First-principles data

bilayer of H-WSTe (S-W-Te from the bottom) sliding from AbA BcB to AbA CaC stacking, sites labeled bottom to top, uppercase for anions and lowercase for cations by optB86b-vdW (remark: not checked against measurements; rough, as the gap is nearly or fully closed) → change in the vacuum-to-vacuum electric potential difference, top minus bottom 102.7 mV, 2D switchable OOP polarization (half the absolute change in dipole moment per area) 0.454 pC/m